Simulation summary

r2SCAN run on 9R Li finished: VLT (10 nm film) = 71 %, hyperbolic bandwidth = 0.00 eV, mean imaginary dielectric constant ε₂ due to interband transitions at wavelengths of 800 to 2500 nm = 2.6
r2SCAN run on La2Pd5Pt5 (space group Pmmm) finished: intensity reflection coefficient at 450 nm = 59 %, intensity reflection coefficient at 550 nm = 60 %, intensity reflection coefficient at 633 nm = 62 %, intensity reflection coefficient at 650 nm = 62 %